Computed values

Formula; Space group; System; Method; Remark; Result
YCu2BiO2Se2; P4mm, no. 99; S_Se (site 1 of 2), on 1 of 8 sublattice sites; r2SCAN; -; substitution energy -0.2 eV
SnSi6C2Ge5; P1, no. 1; neutral Vac_Si (site 2 of 6), 28-atom simulation cell; MS1; -; density of states within about 0.4 eV of the Fermi level 0.194 states/eV per atom
LaZnGa3; -; (100) film, about 9 Å thick, with Tl for the outermost Ga; PBEsol; -; calculated band gap 0.0 eV
Sr2PbGe2; Cmmm, no. 65; neutral Ge_Pb, 30-atom supercell, elemental reference states; HSE06; doubtful: it includes the strain energy of another functional's geometry; defect formation energy 0.6 eV